First-principles data

With HLE16, we obtain for Cd2ZnSSe2 (Cmc21) an electron effective mass of 0.20 m_e.
Calculations on ordered Mg0.5Hg0.25Zn0.25S (I-42m) ([100], [001] shear strain component = +1.5%) with GLLB-SC yield an electron effective mass of 0.24 m_e.
Calculations on Na2MnSiSe4 (P-4) with PBEsol yield an electron effective mass of 1.66 m_e.
With r2SCAN+D3(BJ), we obtain for ScBi3Sb2Te9 (P3m1) an electron effective mass of 0.27 m_e.
Calculations on C6H8B2O4 (P-1) (under biaxial strain of +1.2% in the (010) plane) with LDA yield an electron effective mass of 1.65 m_e.
With TASK, we obtain for LiAgAl2Se4 (I-4) an electron effective mass of 0.25 m_e.
Calculations on Mg3As2 (C2/m) with HSE06 yield an electron effective mass of 0.30 m_e.
Calculations on SrMg2P2O8 (R-3) (on the lattice of SrMg2As2O8) with r2SCAN yield an electron effective mass of 0.43 m_e.
With WC, we obtain for Cs2SI2Br4 (I4/mmm) an electron effective mass of 0.39 m_e.
With GLLB-SC, we obtain for chalcopyrite CuAlTe2 an electron effective mass of 0.13 m_e.
With HSE06, we obtain for Li6PO5I (F-43m) (under biaxial strain of +2% in the (001) plane) an electron effective mass of 0.51 m_e.
Calculations on fergusonite LuTaO4 (C2/c) with SOGGA11 (remark: doubtful) yield an electron effective mass of 1.64 m_e.
Calculations on CdMnTe2 (Cm) (under biaxial strain of -1% in the (001) plane) with PBEsol yield an electron effective mass of 1.21 m_e.
Calculations on Ba2SnWS6 (Pmn21) with LAK (remark: doubtful) yield an electron effective mass of 1.04 m_e.
Calculations on C14H24Sn2 (C2/m) with rVV10 (remark: doubtful) yield an electron effective mass of 2.31 m_e.
With r2SCAN+D3(BJ), we obtain for C14H24Ge2 (C2/m) (remark: doubtful) an electron effective mass of 2.28 m_e.
With LDA, we obtain for C10H10Br2O2 (Cc) (at 2 GPa) (remark: doubtful) an electron effective mass of 2.93 m_e.
With r2SCAN+D3(BJ), we obtain for AgAuBr4 (C2/m) (remark: doubtful: the gap is so narrow that the bands may be inverted) an electron effective mass of 0.71 m_e.
With PBEsol, we obtain for Cd4STe3 (P-43m) (on the lattice of Hg4STe3) an electron effective mass of 0.05 m_e.
Calculations on Mg3HgS3Se (Amm2) with PBEsol yield an electron effective mass of 0.18 m_e.
Calculations on C16H10ZnN4O2 (P-1) (-1.2% [100] uniaxial strain) with rVV10 (remark: doubtful: the cell isn't fully relaxed) yield an electron effective mass of 5.29 m_e.
With r2SCAN, we obtain for BaCaHgAs2 (Cmc21) an electron effective mass of 0.13 m_e.
With rVV10+U, we obtain for ordered ZnSn0.5Si0.5P2 (I-4) an electron effective mass of 0.38 m_e.
Calculations on ordered Cs0.5Rb1.5Cd2OSe2 (P1) with r2SCAN yield an electron effective mass of 0.23 m_e.
Calculations on GaSe2 (P1) with SCAN yield an electron effective mass of 0.24 m_e.
With rev-vdW-DF2, we obtain for NaBa2Sr2B3N6 (Fmmm) an electron effective mass of 0.37 m_e.
Calculations on Ti2P2O9 (P21/c) with LDA (remark: doubtful) yield an electron effective mass of 4.57 m_e.
With LDA, we obtain for BaHfAs2O8 (P-3m1) an electron effective mass of 0.48 m_e.
Calculations on Mg6SeS2Te3 (P31m) with TASK yield an electron effective mass of 0.30 m_e.
Calculations on C8H6O4S2W (P-1) (at 1 gigapascals) with HSE06+D3 yield an electron effective mass of 2.80 m_e.
Calculations on Li4HF3 (Pm-3m) (-1.5% [111] uniaxial strain) with PBEsol (remark: doubtful: two programs disagree under PBEsol) yield an electron effective mass of 1.26 m_e.
With r2SCAN+D3(BJ), we obtain for XeC2O4F2 (C2/m) (at 1.5 GPa) an electron effective mass of 1.95 m_e.